First-principles data

## the reaction Mo((CH3)3CN)2(N(CH3)2)2* + O* → Mo(CH3C(CH2)(CH3)N)((CH3)3CN)(N(CH3)2)2* + OH* on Mo(110) precovered with 9.1 O per nm², 1.75 nm² cell
RPBE//rev-vdW-DF2 results
remark: the clean surface's cell may differ in width
transition-state energy relative to that on the clean surface, both referenced to the gas phase: 2.92 eV

## reaction RuCp2* → Ru(Cp)* + (Cp)* on Ru(0001) precovered with 1.9 (Cp) per nm², 1.59 nm² surface supercell
RPBE//rev-vdW-DF2 results
remark: DFT didn't follow the whole path; it binds differently on the clean surface; the clean surface's value is doubtful
transition-state energy relative to that on the clean surface, both referenced to the gas phase: 0.95 eV

## the reaction HCOOH* → CHOH* + O* on Rh(111) precovered with 9.9 CO per nm², 1.01 nm² cell
r2SCAN+rVV10//rev-vdW-DF2 results
remark: the same calculation in rev-vdW-DF2 missed its lab check on clean surfaces' barriers; the barrier may be too high, as the path starts above the reactants' lowest state; the slab's lower magnetic state isn't used; the clean surface's value is doubtful
transition-state energy relative to that on the clean surface, both referenced to the gas phase: 0.74 eV

## the reaction Ir(EtCp)(chd)* → Ir(EtCp)* + chd* on Ir(211) precovered with 1.6 (EtCp) per nm², 1.82 nm² cell, chd: 1,3-cyclohexadiene
r2SCAN+rVV10//rev-vdW-DF2 results
remark: the same calculation in rev-vdW-DF2 missed its lab check on clean surfaces' barriers; it binds differently on the clean surface; the clean surface's value is doubtful
transition-state energy relative to that on the clean surface, both referenced to the gas phase: 1.98 eV